First-principles data

Within r²SCAN, a niobium-on-gallium substitution in beta-gallium oxide (ground-state configuration in each charge state) (remark: not checked against measurements) is found to have a transition level above valence band (+2/+1) of 2.34 eV, a pressure coefficient of the transition level's height above the valence band (+2/+1) of 4 meV/GPa and a pressure coefficient of the transition level's depth below the conduction band (+2/+1) of 41 meV/GPa.
amorphous Al₂O₃ with one added Ni atom (mean of per-cell minimum-energy sites) was studied in HSE06 on r²SCAN geometries (remark: not checked against measurements; a learned potential made the glass; charge or spin leaves the guest in some cells), where its transition level above valence band (+3/+2) equals 0.11 eV.
Sn_ads on free-standing monolayer puckered SnS was studied in HSE (remark: such values missed their lab check), where its transition level above valence band (0/-1) equals 1.86 eV, its transition level below conduction band (0/-1) equals 0.37 eV and its transition level relative to the vacuum level (0/-1) equals -3.35 eV.
A cadmium-on-silicon substitution in beta-silicon nitride (P6₃/m, No. 176) (spin magnetic moments of 2 and 1 μB in charge states 0 and -1, respectively) was studied in r²SCAN (remark: the spin is unsure; this method missed its lab check), where its transition level above valence band (0/-1) equals 0.35 eV and its transition level below conduction band (0/-1) equals 4.64 eV.